Computed values

Calculations on AgHg3Te3I in Amm2 with r2SCAN meta-GGA yield a crystallographic density Dx of 7.08 g/cm³, an energy relative to competing phases of 14 meV per atom, a cohesive energy of the solid of 1.76 eV/atom and a density of states at the Fermi level of 0.00 per eV per atom.
Calculations on Au3Cs3Sb2 in R-3m with DD-r2SCANH with spin-orbit coupling yield a lowest direct band-to-band transition energy minus band gap in DD-r2SCANH of 0.22 eV.